Calculated properties

VCrRuGe (space group F-43m)
functional: r2SCAN
Im ε_inter at ħω = 3 eV: 29
Im ε_inter at ħω = 5 eV: 11

Pd5PbSb (space group P4/mmm)
functional: r2SCAN
Im ε_inter at ħω = 0.5 eV: 48
Im ε_inter at ħω = 0.75 eV: 46
Im ε_inter at ħω = 1 eV: 44
Im ε_inter at ħω = 1.25 eV: 31
Im ε_inter at ħω = 1.5 eV: 36
Im ε_inter at ħω = 2 eV: 21

Ta2IrPd6 (space group C2/m)
functional: r2SCAN
Im ε_inter at ħω = 0.5 eV: 86
Im ε_inter at ħω = 0.75 eV: 53
Im ε_inter at ħω = 1 eV: 40
Im ε_inter at ħω = 1.25 eV: 38
Im ε_inter at ħω = 1.5 eV: 33
Im ε_inter at ħω = 2 eV: 26

La3Pt4Si4 (space group Immm)
functional: r2SCAN
Im ε_inter at ħω = 0.5 eV: 68
Im ε_inter at ħω = 0.75 eV: 40
Im ε_inter at ħω = 1 eV: 24
Im ε_inter at ħω = 1.25 eV: 20
Im ε_inter at ħω = 1.5 eV: 15
Im ε_inter at ħω = 2 eV: 10

MgHf12In3 (space group P4/mmm)
functional: r2SCAN
Im ε_inter at ħω = 0.5 eV: 64
Im ε_inter at ħω = 0.75 eV: 57
Im ε_inter at ħω = 1 eV: 57
Im ε_inter at ħω = 1.25 eV: 43
Im ε_inter at ħω = 1.5 eV: 31
Im ε_inter at ħω = 2 eV: 23

CaNiCu (space group Cm)
functional: r2SCAN
Im ε_inter at ħω = 3 eV: 8.2
Im ε_inter at ħω = 5 eV: 4.5

Ni2BiTe (space group P-6m2)
functional: r2SCAN
Im ε_inter at ħω = 3 eV: 14
Im ε_inter at ħω = 5 eV: 7.1

Y2CoRhB2N2 (space group P-4m2)
functional: r2SCAN
Im ε_inter at ħω = 0.5 eV: 11
Im ε_inter at ħω = 0.75 eV: 21
Im ε_inter at ħω = 1 eV: 41
Im ε_inter at ħω = 1.25 eV: 24
Im ε_inter at ħω = 1.5 eV: 16
Im ε_inter at ħω = 2 eV: 9.7